Simulation summary

compound & space group & system & functional & remark & result \\
\hline
wurtzite GaN & P63mc & Mo on Ga's site, in its lowest form at each charge & DD-r2SCAN & not checked against measurements & lowest principal value of the elastic dipole tensor for q = +2, E_F = E_VBM (positive = expansive) 1.3 eV; intermediate principal value of the force dipole tensor (elastic dipole, positive for dilation of the crystal) in the +2 charge state, E_F at the valence band top 9.3 eV; largest principal value of the elastic dipole tensor in charge state +2 with the Fermi level at the VBM (positive for lattice expansion) 10.8 eV \\
gaseous Ag(CO)⁻ & - & in loosely held pieces, anion of: carbonylsilver & ωB97M-V//ωB97X-D3(BJ) & - & lowest-energy spin multiplicity 1 \\
Si nitride Si-N bond cleavage by OH⁻ (Si(NH2)2F-NHSiH3 cluster, aqueous phase) & - & 4 further explicit waters, etchant at 1 mol/L, associative path & ωB97M-V/SMD//B3LYP-D4 & this method missed its lab check & electronic energy of the post-reaction complex with respect to the separated reactants -105.9 kJ/mol \\
conversion of H2O2 and SiH4 to H2O and SiH3(OH) in an aqueous medium & - & undissociated molecules at 1 mol/L in pure water, no explicit solvent & ωB97M-V/C-PCM//B3LYP-D4 & checked against only a few measurements & free-energy change ΔG from reactants to products at 25 °C -410.1 kJ/mol \\
interstitial H near the interface of GeO2 on Ge(001) & - & 1.7 Å into the amorphous GeO2 from interface 1, bonded to 1 O at charge +1, bonded to 1 H at charge -1 & DFT-r2SCAN & one site in one model; one charge is only metastable; its rebonding leaves an atom further out short of a bond; the defect moves or rebonds away from this site; the H stays a proton, with its electrons on the stack's own atoms; its depth differs with its charge; the same calculation in HSE06 missed its lab check & trap energy E_T − E_V for the 0/-1 transition, referenced to the Ge valence band -0.10 eV \\
La in place of Hf at the 180° domain wall on (010) in polar orthorhombic (Pca21) HfO2 & - & with the tetragonal pattern reversed and the polar layers in register, which is locally Pbca, charge -1, defect at (0, 0, 0) of the non-polar parent's cell, one defect per 106 Å² of wall & PBEsol on r2SCAN+rVV10 geometries & not checked against measurements; uncorrected for its images' field, which can attract the wall & E_b to the domain wall (positive if attractive) 0.077 eV; magnitude of the defect energy difference between the two domains 0.001 eV \\
gaseous CH2ClBr⁻ & - & doublet, in loosely held pieces, anion of: bromochloromethane & ωB97X-D3(BJ) & - & ZPE correction 0.637 eV; ω_min (harmonic) 39 cm-1; harmonic wavenumber of the highest-frequency mode 3304 cm-1 \\
bare Pt(111) versus amorphous SiO2 with 4.1 OH per nm² & - & initial uptake of tricarbonyl(trimethylenemethane)ruthenium after the inhibitor butanethiol (100 Pa; a full layer wherever it stays), precursor at 10 Pa & transition-state theory on rev-vdW-DF2//r2SCAN+rVV10 (no better than guessing on published processes) & this method missed its lab check on sticking probabilities; first steps on ideal surfaces, not a film's selectivity; one patch of a glass that a learned potential made; the reference surface relaxed to a lower form; the slab has a lower form; this approach missed its lab check on selectivity; uptake on Pt(111) may be too low & log10 of the Pt(111)/SiO2 uptake rate ratio at 150 °C -40.4 \\
the reaction SiIN(C(CH3)(NCH3))(CH3)* → SiN(C(CH3)(NCH3))(CH3)* + I* on Ni/Si-terminated NiSi(111) & - & - & r2SCAN+rVV10//rev-vdW-DF2 & the same calculation in rev-vdW-DF2 missed its lab check; the surface itself rearranges & E_a from the adsorbed reactant 0.17 eV \\
gas-phase dissociative electron attachment e⁻ + ScCl3(NHMe2) → ScCl2(NHMe2)⁻ + Cl & - & - & ωB97M-V//ωB97X-D3(BJ) & not checked against measurements; a ground state's spin is unsure; spin-contaminated & thermodynamic threshold (T = 0 K) 5.06 eV \\
OH-terminated amorphous Al2O3 (restructured, HCl uptake of 3.6 molecules nm⁻²) & - & 1.11 nm² cell & r2SCAN+rVV10 & a rebuilt layer, which a real surface needn't reach; from a provisional projection; one patch of a glass that a learned potential made & initial-state average ICOHP of the back bonds to Al left unbroken, for surface O that gains 1 added H neighbors -5.30 eV; average O-Al back-bond ICOHP after surface modification (unbroken bonds, surface O with 1 added H) -5.18 eV \\
rutile tin(IV) oxide & - & O vacancy, charge +1, spin 1/2, about C2v symmetry, nucleus: Sn with 5 O at 1.98 to 2.04 Å, 3.98 Å from the atom with the most spin & DFT-HSE06 & - & Voronoi spin population of the atom 0.099 electrons; integrated s spin density inside the atomic PAW sphere 0.022 electrons; p-orbital spin population in the atom's PAW sphere 0.011 electrons; d-projected spin magnetization within the atom's PAW sphere 0.009 electrons; f-projected spin magnetization within the atom's PAW sphere 0.002 electrons \\
monoclinic HfO2 & P21/c & S on O's site, charge +1, spin 1/2, on the O site with 3 Hf at a mean 2.08 Å, about C1 symmetry, nucleus: O with 3 Hf at 2.06 to 2.15 Å, 3.0 Å from the atom with the most spin & DFT-HSE06 & this charge is never the stable one & ¹⁷O principal hyperfine coupling constant (smallest in magnitude) -2.73 MHz; ¹⁷O A-tensor eigenvalue of intermediate magnitude -2.77 MHz; principal component of A(¹⁷O) with the largest absolute value -15.1 MHz; core-polarization contribution to the ¹⁷O isotropic hyperfine coupling constant 3.24 MHz \\
the gas-phase reaction BH2Br → BBr + H2 & - & - & ωB97M-V//PBE0-D3(BJ) & this method missed its lab check on main-group barriers & activation enthalpy ΔH‡ at 298 K, one step 375.4 kJ/mol \\
Pca2₁ ZrO2 with 6.25% Sc on cation sites, compensated by vacancies on 1.56% of O sites & - & (111) film at -1% biaxial strain, one quasi-random Zr30Sc2O63 cell, uniform polarization reversal through the tetragonal structure & DFT (LDA) & the same calculation in r2SCAN+rVV10 missed its lab check; probably an upper bound; real films switch at far lower fields & intrinsic E_c from the steepest slope of the path (forward) 8.2 MV/cm; E_c,int from the path's maximum slope, backward direction 8.7 MV/cm \\
dried non-crystalline SiO2 with strained, surface-exposed Si and free OH at an areal density of 1.4 nm⁻² & - & C atom (bonded to 2 H, C and S) of intact adsorbed HexSH, coverage 0.69 per nm² & PBEsol ΔSCF on r2SCAN+rVV10 geometries & its lab check passed, but had no case like this; one small patch, and a learned potential made the glass; the surface is metastable, as it has a lower form & C 1s core ionization energy (relative to the vacuum level of the surface with no adsorbate, calibrated using one experimental peak) 292.11 eV \\
bare Au(111) surface & - & ordered monolayer of the thiol C10H5F17S (R-SH → RS* + ½ H2, R = 1H,1H,2H,2H-perfluorodecyl), 3.43 molecules per nm², 1 per cell & rev-vdW-DF2 & without the metal adatoms that real thiolates bind; without the herringbone reconstruction & tail gauche bond count 0 per cell; mean number of adsorbate–substrate bonds 2 per molecule; mean molecule–substrate sulfur–gold bond distance 2.48 angstrom \\
amorphous 4:1:1 indium-gallium-zinc oxide & - & In atom (bonded to 6 O at 2.06 to 2.34 Å), defect-free, quenched sample 3 & DFT-r2SCAN & such values missed their lab check, which had only other elements; a learned potential made the glass & quadrupole coupling constant C_Q of ¹¹⁵In 270 MHz; η_Q 0.37 \\
amorphous 2:1:1 indium-gallium-zinc oxide & - & O atom (bonded to 3 In; 2.80 Å from the defect) at an O vacancy (charge +2; the missing O was bonded to 3 In and 1 Zn; nearest metals In at 2.4 Å, Zn at 2.5 Å, In at 2.6 Å, In at 2.6 Å and In at 3.4 Å) & DFT-r2SCAN & such values missed their lab check; a learned potential made the glass & C_Q(¹⁷O) 5.30 MHz; η_Q 0.14 \\
dissociative electron ionisation of an isolated SeOF3 molecule giving neutral SeF3, O⁺ and 2 outgoing electrons & - & - & PBE0-D3(BJ)//ωB97X-D3(BJ) & not checked against measurements & thermodynamic threshold (T = 0 K) 16.49 eV \\
Hf & P63/mmc & I2 stacking fault on (0001), under 3% tensile strain along the plane's normal, counting the work against that constant stress & DFT-r2SCAN & not checked against measurements & fault energy per unit area 283 mJ/m² \\
amorphous 1:3:2 indium-gallium-zinc oxide & - & O atom (neighbours Ga at 1.82 Å (which has 5 O), Zn at 1.91 Å (4 O), Zn at 2.07 Å (5 O)), defect-free, quenched sample 4, 1 eV broadening, energy scale calibrated to ZnO's measured peak & LAK with a full core hole on r2SCAN geometries & such values missed their lab check; a learned potential made the glass & O K-edge absorption onset at a cross section of 0.25 Mb 532.09 eV; centre of gravity of the oxygen K-edge X-ray absorption spectrum over 528–548 eV 538.62 eV; O K-edge XANES peak energy (peak 1 of 4) 534.4 eV; O K-edge photoabsorption peak location (no. 2 of 4) 536.9 eV; oxygen K-edge NEXAFS peak position (3rd peak out of 4) 539.4 eV; 4th peak energy in O K-XANES (of 4 peaks) 546.5 eV \\
SiC & P63mc & interstitial Ni at the C core of the basal 30° Shockley partial, 4H polytype, Burgers vector 1/3⟨1-100⟩, line along ⟨11-20⟩, glide plane (0001), core structure: glide set, with its core atoms paired along the line, one defect per 12.3 Å of line & HSE06 on r2SCAN geometries & not checked against measurements & most stable charge state at the dislocation core with the Fermi level at mid-gap 0.00 e; lowest-formation-energy charge state in the bulk crystal, E_F at midgap 0.00 e; charge transition level ε(+1/0) at the dislocation core, relative to the bulk VBM 0.50 eV; charge transition level ε(0/-1) at the dislocation core, relative to the bulk VBM 2.27 eV; charge transition level ε(-1/-2) at the dislocation core, relative to the bulk VBM 2.32 eV; +2/+1 charge-state transition energy in the bulk crystal, away from the dislocation, referenced to the bulk valence band edge 0.38 eV \\
the reaction MoH2Cp2* + O* → MoH2(Cp)* + cyclo[CH(O)CHCHCHCH]* on Mo(110) precovered with 6.8 O per nm² & - & 1.75 nm² cell & rev-vdW-DF2 & this method missed its lab check on clean surfaces' barriers; the saddle has no imaginary mode on a rigid slab; the barrier may be too low, as DFT didn't follow the whole path; DFT didn't follow the whole path & E_a relative to separately adsorbed reactants 1.37 eV \\
aluminum at the coincidence-lattice interface of ruthenium (0001) with the nitrogen-terminated (111) face of TiN & - & one solute atom per 1.01 nm², matched at 16:13 surface cells, rotated by 13.9°, TiN strained by 0.3% and 0.3% & RPBE & the same calculation in r2SCAN missed its lab check; an idealized interface, with no sites tried inside the TiN & Rice-Wang change in cleavage work per impurity atom (negative when embrittling), impurity left on the TiN side of the cleaved interface -0.13 eV \\
Si (elemental silicon) & - & interstitial O complexed with interstitial C, charge +1, spin 1/2, about Cs symmetry, nucleus: Si with 1 C at 1.81 Å and 3 Si at 2.34 to 2.39 Å, 1.81 Å from the atom with the most spin & DFT-HSE06 & sensitive to the k-mesh & Voronoi spin population of the atom 0.017 electrons; integrated s spin density inside the atomic PAW sphere -0.003 electrons; p-orbital spin population in the atom's PAW sphere -0.007 electrons; d-projected spin magnetization within the atom's PAW sphere 0.011 electrons \\
amorphous InGaZnO4 of low density (5.53 g/cm³) & - & Zn atom (bonded to 4 O and 1 H; to 4 O without the defect; 1.83 Å from the defect) at an O vacancy holding two H (charge 0; as two H on metals; the missing O was bonded to 4 In; nearest metals In at 2.1 Å, In at 2.3 Å, In at 2.3 Å, In at 2.5 Å and Zn at 3.5 Å) & HSE06 on r2SCAN geometries & such values missed their lab check; a learned potential made the glass; the structure isn't a minimum in HSE06 & QCC C_Q for Zn-67 24.3 MHz \\
aqueous conversion of [Si(C3H2O4)2(OH)(H2O)]⁻ (octahedral, singlet, ligand bound by 4 carboxyl O) to [Si(C3H2O4)(C3H3O4)(OH)2]⁻ (trigonal bipyramidal, singlet, ligand bound by 3 carboxyl O, protonated at carboxyl O) & - & balanced by liquid water; ligand, in any protonation state: malonate & r2SCAN-D4/SMD//B3LYP-D4 with no outer waters & not checked against measurements & change in standard Gibbs free energy at 25 °C -16.5 kJ/mol \\
aqueous conversion of [Ga(HO2)2(H2O)4]⁺ (octahedral, singlet, ligand bound by 2 O, protonated at O ×2) to [Ga(HO2)2(H2O)3]⁺ (trigonal bipyramidal, singlet, ligand bound by 2 O, protonated at O ×2) & - & balanced by liquid water; ligand, in any protonation state: peroxide & PBE0-D3(BJ)/SMD//B3LYP-D4 with no outer waters & not checked against measurements & change in standard Gibbs free energy at 25 °C 11.1 kJ/mol \\
gaseous HfCl4(OH2) & - & name: aquatetrachlorohafnium & binary-encounter-Bethe (BEB) theory on Hartree-Fock orbitals with an ωB97M-V threshold & not checked against measurements; Hartree-Fock's electronic state may differ from DFT's & electron-impact ionisation rate coefficient for Maxwellian electrons at kT = 2 eV 2.5e-16 m³/s; electron-impact ionisation rate coefficient for Maxwellian electrons at kT = 3 eV 2.7e-15 m³/s; electron-impact ionisation rate coefficient for Maxwellian electrons at kT = 5 eV 2.1e-14 m³/s; electron-impact ionisation rate coefficient for Maxwellian electrons at kT = 10 eV 1.2e-13 m³/s \\
gas-phase reaction Cu(hfac)2(thf) → Cu(hfac)2 + THF & - & hfac: hexafluoroacetylacetonato, thf: tetrahydrofuran & ωB97M(2)//PBE0-D3(BJ) & this method missed its lab check & bond dissociation enthalpy, ΔH_298 64.3 kJ/mol \\
CH3CHNCH3* → CH3CNCH3* + H* step on ruthenium/silicon-terminated CsCl-type RuSi(110) & - & - & r2SCAN+rVV10//rev-vdW-DF2 & the same calculation in rev-vdW-DF2 missed its lab check & E_a from the adsorbed reactant 0.49 eV; energy of the activated complex relative to the reactant in the gas phase -0.73 eV \\